Calculated properties

TaSi3C4 in P3m1, trigonal | SevenNet-0 (machine-learned potential) | bulk elastic modulus: 200 GPa
ZrGeSi2O8 in C2/m, +0.8% biaxial strain in the (001) plane | PBE | reciprocal of the direction-averaged inverse hole effective mass: 1.546 mₑ